DFT results

With rev-vdW-DF2, we obtain for an adlayer of TiCp on Si-terminated TiSi(210) (axes b < c < a) (surface cell area 1.95 nm²) a work function at an adsorbate density of 2.1 nm⁻² of 3.54 eV, an average Bader charge per adsorbate at a coverage of 2.1 nm⁻² of 0.38 e, a work function at an adsorbate density of 2.6 nm⁻² of 3.54 eV, an average Bader charge per adsorbate at a coverage of 2.6 nm⁻² of 0.41 e, a work function at an adsorbate density of 3.1 nm⁻² of 3.56 eV and an average Bader charge per adsorbate at a coverage of 3.1 nm⁻² of 0.43 e.
With rev-vdW-DF2, we obtain for an adlayer of CO on Rh(111) (1.01 nm² cell) a work function at an adsorbate density of 1.0 nm⁻² of 5.77 eV, an average Bader charge per adsorbate at a coverage of 1.0 nm⁻² of -0.33 e, a work function at an adsorbate density of 4.0 nm⁻² of 6.57 eV, an average Bader charge per adsorbate at a coverage of 4.0 nm⁻² of -0.29 e, a work function at an adsorbate density of 6.0 nm⁻² of 6.90 eV and an average Bader charge per adsorbate at a coverage of 6.0 nm⁻² of -0.26 e.
With rev-vdW-DF2, we obtain for an adlayer of atomic N on Si-terminated IrSi(011) (axes b < a < c) (1.57 nm² cell) (remark: the surface itself rearranges) a work function at an adsorbate density of 7.6 nm⁻² of 5.57 eV and an average Bader charge per adsorbate at a coverage of 7.6 nm⁻² of -1.70 e.
Calculations on a suspended 0.85 nm diameter [2-1-10]-oriented nanowire of hexagonal tungsten monocarbide [P-6m2] (wire stoichiometry W8C8, 16 atoms in the 1D unit cell) with DFT-r2SCAN (remark: this method missed its lab check on elements' work functions; magnetic here, unlike the bulk, perhaps spuriously) yield an electron work function of 4.76 eV.